Computed values

Crystal & Space group & System & Method & Remark & Result \\
\hline
Bi3SbTe6 & R-3m & Ge on Te's site, an ordered alloy, on the 6c site with 3 Bi neighbours at a mean 3.07 Å & DD-RSH-CAM & - & r_min(Ge–Te), charge state q = +4 2.76 Å; off-centre displacement of the Ge atom at charge +4 1.49 Å; r_min(Ge–Bi), charge state q = -2 2.89 Å; off-centre displacement of the Ge atom at charge -2 0.27 Å \\
amorphous In-Ga oxide (In:Ga = 1:5) & - & O atom (bonded to 1 In and 2 Ga; 3.51 Å from the defect) at interstitial H (charge -1; as H on metal; nearest metals Ga at 1.6 Å, Ga at 2.9 Å, In at 3.4 Å, In at 3.4 Å and Ga at 3.5 Å) & r2SCAN meta-GGA & not checked against measurements; a learned potential made the glass; usually not the lowest form at this charge; without the cell's charged background, about 0.2 eV higher per unit of positive charge; with the core hole its sign may differ & initial-state O 1s binding energy relative to the average for oxygen in the defect-free film -0.23 eV; initial-state O 1s core-level binding energy shift relative to the same atom in the defect-free structure -0.01 eV \\
surface-hydroxylated m-HfO2(-111) (2.3 OH_t and 2.3 OH_br per nm²) & - & surface O atom (bonded to H and Hf, and to Ga of the adsorbate; donating an H bond to O; level with the adsorbate-free surface's top heavy atom) beside intact adsorbed GaCl3, adsorption density 0.76 nm⁻² & r2SCAN+rVV10 & - & bond distance R(O–H) 0.98 Å; bond distance R(O–Hf) 2.17 Å; substrate–adsorbate bond distance d(O–Ga) 1.86 Å; H···A contact length of the donated hydrogen bond (A = O) 1.91 Å \\
amorphous InGaO_x (In/Ga = 3/1) & - & In atom (bonded to 6 O; 3.58 Å from the defect) at an O vacancy holding one H (charge -1; as H on metal; the missing O was bonded to 3 In and 1 Ga; nearest metals Ga at 1.7 Å, In at 1.9 Å, In at 2.4 Å, In at 2.5 Å and In at 3.6 Å) & r2SCAN meta-GGA & such values missed their lab check, which had only other elements; a learned potential made the glass; it may ionize in a larger cell; metals trap two of the electrons, and in HSE06 such forms are almost never as stable as charge +1 & ¹¹⁵In quadrupole coupling C_Q (eQV_zz/h) -146 MHz; asymmetry parameter η of the electric field gradient tensor 0.72 \\
(Ba, Ta) co-doped monoclinic ZrO2 (P21/c) with 3.12% Ba and 6.25% Ta on the cation sites & - & zero external stress, random alloy modelled by one Zr29Ta2BaO64 SQS & HSE06 on r2SCAN+rVV10 geometries & not checked against measurements & highest occupied state relative to that of the ferroelectric Pca2_1 phase (anion alignment) 0.04 eV; conduction band edge relative to that of the polar Pca21 phase, with levels aligned at the anions -0.07 eV \\
Mn_5 on clean TaC(100) & - & unreacted adsorbed state & r2SCAN+rVV10 & this method missed its lab check & E(heaped or upright) − E(flat-lying) -0.04 eV \\
a single Ge adatom on monolayer 1T-PtSe2 & - & - & transition-state theory on rev-vdW-DF2 with r2SCAN+rVV10's prefactor & the same calculation in r2SCAN+rVV10 missed its lab check on barriers & single-path hopping rate in the most favorable direction at 25 °C 23 s⁻¹; single-path hopping rate in the most favorable direction at 100 °C 4400 s⁻¹; single-path hopping rate in the most favorable direction at 250 °C 1.8e+06 s⁻¹; single-path hopping rate in the most favorable direction at 400 °C 5e+07 s⁻¹ \\
free-standing Hf0.5Zr0.5O2 slab (parent phase: tetragonal P42/nmc, orientation: (101), cation layers: 6) & - & Miller indices for a 3.6 × 3.6 × 5.2 Å cell, alternating Hf and Zr planes, unpassivated, 2 Dy_Hf + 1 V_O per 45 Å² cell, dopants in the surface cation layer & r2SCAN on r2SCAN+rVV10 geometries & not checked against measurements; the doped film is only metastable & incorporation energy per Dy dopant from C-type Dy2O3, with monoclinic HfO2 as by-product -0.838 eV per Dy; doping-induced shift of the dopant-side vacuum level relative to the far-side vacuum level -0.11 eV \\
α-cristobalite SiO2(101) at a hydroxyl coverage of 4.9 nm⁻² (one OH per silanol Si) & - & reaction O-AlMeCl* + H → O-AlCl* + CH4 (ligand's removal by a hydrogen atom; following O-H* + AlMe2Cl → O-AlMeCl* + CH4; the grafted Al is bonded to one O and one OH of the surface), in-plane supercell area of 1.63 nm² & r2SCAN+rVV10 & - & TS bond length of the new H-C bond 1.50 Å; saddle-point distance R(Al···C) of the bond broken in the reaction 2.18 Å; lower bound for the imaginary frequency ν‡ at the saddle point 1190 cm^-1 \\
amorphous Ga-Zn oxide (Ga:Zn = 1:5) & - & Zn atom (bonded to 4 O at 1.92 to 2.08 Å), defect-free, quenched sample 7 & r2SCAN meta-GGA & such values missed their lab check; a learned potential made the glass & QCC C_Q for Zn-67 -22.0 MHz; asymmetry parameter η of the electric field gradient tensor 0.71 \\
Si(111)-2×2 with adatoms plus rest atoms, clean & - & B atom (in BCl2; bonded to 2 Cl, and to Si of the surface) of reacted BCl3 (split into BCl2 (on Si) and Cl (on Si)), adsorption density 0.65 nm⁻² & r2SCAN ΔSCF on r2SCAN+rVV10 geometries & its lab check passed, but had no case like this; the real surface's full reconstruction is left out; other products may be lower; less sure, as electrons probably drifted into a level that the hole pulls down & binding energy E_b of the boron 1s level with respect to the vacuum level of the surface without adsorbates (calibrated to one measured line) 195.73 eV \\
WC & P-6m2 & interstitial Ar, most stable site, Ar takes a site of C and pushes that atom out, Ar next to 6 W and 9 C, host C displaced off the lattice sites & r2SCAN meta-GGA & rough, from a coarse k-mesh & V_rel 18.1 Å^3 \\
2H-WS2 (space group P63/mmc) with Ti replacing 4.17% of the W atoms (7.7×10²⁰ cm⁻³) & - & layered bulk, neutral dopants in a periodic supercell, undoped r2SCAN+rVV10 lattice parameters, without SOC & r2SCAN on r2SCAN+rVV10 geometries & not checked against measurements; its carriers just fill a band of the ordered array, and might be free in a random alloy & computed gap between occupied and unoccupied bands of the doped supercell at the sampled k-points 0.068 eV \\
α-quartz GeO2 & - & P-on-Ge substitution complexed with a Hf-on-Ge substitution, charge 0, spin 1/2, about C1 symmetry, nucleus: P with 4 O at 1.53 to 1.56 Å, part of the defect, 3.55 Å from the atom with the most spin & HSE06 hybrid DFT & this charge is never the stable one; the isotropic part lacks core polarization & A_iso(³¹P) -5.37 MHz; anisotropic part of the ³¹P hyperfine tensor, (A∥ − a_iso)/2 1.40 MHz \\
pristine tungsten (110) substrate & - & C atom (in C11H10Co2O5; bonded to O and Co, and to 4 W of the surface) of the adsorbed product of the step CCTBA → CO* + C11H10Co2O5* (CCTBA dissociates at its Co-C bond), adsorption density 0.88 nm⁻² & r2SCAN on r2SCAN+rVV10 geometries & the product may have lower forms & ground-state QTAIM charge of C -0.18 e; C Bader charge (core-hole state, incl. hole charge) -0.71 e; change in adsorbate Bader electron population from the ground state to the core-hole state (overestimates electron transfer) 1.06 \\
CoSi & P213 & random distribution of interstitial oxygen, defect-to-lattice-site ratio 12.0:100, initial spin moments aligned parallel & r2SCAN on PBEsol geometries & a cell changed shape, which a film might not allow; not fully relaxed; this functional tends to overestimate metals' moments & density of states at the Fermi level 0.30 states/(eV atom) \\